Calculated properties

TaS2 (tantalum disulfide), two-dimensional (2D) nanosheet | LDA | vacuum work function 6.1 eV